Computed values

Formula & Case & Functional & Remark & Shortest axis of the pseudocubic unit cell [Å] & Median of the three pseudocubic lattice parameters [Å] & Maximum pseudocubic lattice parameter [Å] \\
\hline
tetragonal P42/nmc HfO₂ with Nd substituting 6.25% of the cation sites and charge-compensating vacancies on 1.56% of the O sites & in-plane cell vectors of the polar phase's (111) plane scaled by -2% biaxial strain, own orientation of lowest energy, one special quasi-random Hf₃₀Nd₂O₆₃ cell & DFT-r2SCAN & not checked against measurements; the tetragonal cell is distorted, and is tetragonal only on average & 5.086 & 5.106 & 5.161 \\
La-substituted Pbca HfO₂ (antipolar orthorhombic), La/(all cations) = 12.5%, compensating O vacancy site fraction = 3.12% & in-plane cell vectors of the polar phase's (001) plane scaled by 0% biaxial strain, own orientation of lowest energy, one special quasi-random Hf₂₈La₄O₆₂ cell & DFT-r2SCAN & not checked against measurements & 5.107 & 5.148 & 5.289 \\
Ba-substituted Pbca Hf₀.₅Zr₀.₅O₂ (antipolar orthorhombic), Ba/(all cations) = 3.12%, compensating O vacancy site fraction = 1.56% & in-plane cell vectors of the polar phase's (111) plane scaled by +3% biaxial strain, own orientation of lowest energy, one special quasi-random Zr₁₆Hf₁₅BaO₆₃ cell & DFT-r2SCAN & not checked against measurements & 5.121 & 5.169 & 5.341 \\
antipolar orthorhombic HfO₂ (Pbca) with 6.25% of the cations replaced by La and 3.12% of the anions by H & σ = 0, single SQS configuration, Hf₃₀La₂O₆₂H₂ & r2SCAN+rVV10 & not checked against measurements & 5.024 & 5.084 & 5.243 \\